Computed values

neutral Ge–O bond hydrolysis in GeCl(OH)2–OGeH3 (GeO2 cluster model) in water, neat H₂O, associative path, 3 added explicit H₂O / ωB97M-V/C-PCM//B3LYP-D4 (remark: this method missed its lab check; the change with temperature is unreliable) / lg(k/s⁻¹) per bond from Eyring theory in pure H2O at 80 °C: 8.2 / lg(k/s⁻¹) per bond from Eyring theory in pure H2O at 160 °C: 7.6
second TS of H2SO4-promoted hydrolytic Si–N bond scission in aqueous Si(OH)3-NH2 (a molecular model of silicon nitride), 3 further explicit waters, etchant at 1 mol/L, its parts already together, associative path; at this point: H transfer / ωB97M-V/SMD//B3LYP-D4 / Si-N WBO (bond to leaving group): 0.44 / charge of the central Si in Knizia's intrinsic atomic orbital scheme: 1.88 e / leaving N atom charge (IAO): -0.77 e
an isolated pair of neutral Sc and Rh atoms, lowest electronic state found, spin-unrestricted / scalar-relativistic MP2 (remark: unlike r2SCAN's) / N_α − N_β at R = 0.45 Å: 2 / N_α − N_β at R = 0.5 Å: 2
hydroxyl-terminated monoclinic ZrO2(-111) with 4.5 bridging OH/nm², loaded with 6.0 HCl/nm², surface unit cell of 1.33 nm² / r2SCAN+rVV10 (remark: a rebuilt layer, which a real surface needn't reach; from a provisional projection) / initial-state average ICOHP of the back bonds to Zr left unbroken, for surface O that gains 1 added H neighbours: -4.36 eV / avg. ICOHP (O–Zr back bonds, intact), after modification, surface O bound to 1 added H: -2.93 eV